First-principles data

[DFT-PBEsol] MnCoPt3Ni3 (No. 115): computed bandgap energy = 0.0 eV
[DFT-PBEsol] ZrSiO (No. 129): V/N = 13 Å3/atom